formula  system  functional  result
antipolar Pbca-ZrO2 with 6.25% of the host cations replaced by lanthanum and 1.56% of the oxygen sites left vacant to compensate  in-plane lattice fixed to the polar phase's (001) plane at +3% biaxial strain, most stable orientation of this phase, one Zr30La2O63 special quasirandom structure  r²SCAN+rVV10  average QTAIM atomic charge of La 2.15 e; average QTAIM atomic charge of Zr 2.68 e; average QTAIM atomic charge of O -1.34 e
P21/c HfO2 co-doped with 6.25% La on the cation sublattice and 3.12% H on the anion sublattice  fully relaxed, single Hf30La2O62H2 SQS  r²SCAN+rVV10  average QTAIM atomic charge of La 2.12 e; average QTAIM atomic charge of Hf 2.71 e; average QTAIM atomic charge of O -1.36 e; average QTAIM atomic charge of H -0.63 e